Simulation summary

Crystal & Space group & System & Theory & Remark & Result \\
\hline
InSc6YN8 & C2/m, #12 & - & r2SCAN+rVV10 & doubtful: it includes the strain energy of another functional's geometry & E_form -1.94 eV/atom \\
HfMgTi2As2 & I4mm & - & SevenNet-0 (machine-learned potential) & - & lowest zone-center optical phonon frequency (negative if imaginary) 89.33 cm⁻¹ \\
C12H6N2O2S2 & P21/c, #14 & at 2 GPa & HSE06+D3(BJ) & - & theoretical E_g (direct) 1.498 eV \\
Rh5Ge & C2/m, #12 & +3% biaxial strain in the (001) plane & DFT-r2SCAN & - & lattice constant a 4.807 angstrom; length of lattice vector b 8.365 angstrom; cell parameter along the c axis 4.564 angstrom; density 11.33 g/cm^3; mean nearest-neighbour distance 2.664 angstrom; min. Ge–1NN distance 2.653 angstrom \\